Compound	Symmetry	Theory	net spin moment [μB per atom]
SbF3	Imm2, no. 44	HSE06+D3	0.00
In2BaTe4	P1, no. 1	r²SCAN+rVV10	0.00
La2NiOsSi6	Amm2	GGA-PBEsol	0.00
CuCsO	Cmcm, no. 63	r²SCAN	0.00